DFT results

As$_2$Na$_2$Th (P$\bar{3}$m1)
functional: DFT-PBEsol
remark: doubtful
hole mass (harmonic mean over directions): 0.935 m_e

Al$_7$NiRh$_2$Ru$_4$ (C2/m), under 9 GPa
functional: DFT (r2SCAN)
volume: 12.5 Å³/atom